Computed values

Formula, Case, Method, Static k value perpendicular to the c-axis at fixed strain, ε_∥(0) for E ∥ c at fixed strain
Er-doped wurtzite AlN with Er on 16.7% of cation sites, "zero pressure, one Al40Er8N48 SQS", DFT-PBEsol, 9.39, 11.73